DFT results

* surface-fluorinated monoclinic HfO₂(001) bearing 7.6 bridging fluorine atoms per square nanometer, C atom (bonded to 3 H and Si; one of 2 alike) of intact adsorbed SiMe2(NMe2)2, 0.95 nm⁻² coverage: HSE06 ΔSCF on r2SCAN+rVV10 geometries (remark: not checked against measurements; one of several forms of this termination; the surface is metastable, as it has a lower form) C 1s photoemission peak shift on the binding-energy scale, taking C coordinated to 3 H and one Si in vapor-phase SiMe2(NMe2)2 as zero 0.37 eV
* silanol-terminated SiO₂ (α-cristobalite, (101) face) with 4.9 single ≡Si–OH sites per nm², C atom (in C3H7Cl3MoO; bonded to 3 H and C; one of 2 alike) of the adsorbed product of the step O-MoCl4* + iPrOH → O-MoCl3(OiPr)* + HCl (earlier: MoCl5 binds at O-H and loses Cl as HCl), 0.61 nm⁻² coverage: PBEsol ΔSCF on r2SCAN+rVV10 geometries (remark: not checked against measurements; the product may have lower forms) carbon 1s binding-energy shift relative to gas-phase (CH3)2CHOH C bonded to 3 H and C, averaged over 2 such atoms -0.24 eV